With r²SCAN, we obtain for InBiS2 in P-6m2 a V/N of 28.8 Å³ per atom.